Calculated properties

RPBE//rev-vdW-DF2 gives acac(ads) + CH3OH(ads) → Hacac(ads) + CH3O(ads) on Ir(100) (Hacac: acetylacetone (enol), acac: acetylacetonate) (remark: close to its periodic image, so may depend on the cell's size) an activation energy E_a (reference: reactants adsorbed separately) of 0.89 eV.
r2SCAN gives tungsten on the silicon site in Si2CN4 (Aea2, No. 41) (remark: this charge state isn't settled) a net atomic charge of W from Bader analysis, defect charge state -1 of 1.74 e.